Simulation summary

oxygen vacancy with incorporated hydrogen near the interface between amorphous HfO2 and the amorphous Al2O3 beneath it, 0.1 Å into the amorphous Al2O3 from interface 1 | HSE06 (remark: one site in one model; the passivant doesn't stay bonded at the defect; the defect moves or rebonds away from this site; its depth differs with its charge) | shortest bond length of the H atom, to O, charge state +3: 0.992 Å | IAO partial charge on H (charge state +3): 0.39 e